HfTe (space group I4₁md) / DFT-r2SCAN / a: 3.789 Å / lattice parameter c: 13.10 Å / ρ: 10.81 g/cc / ⟨d_NN⟩: 2.891 Å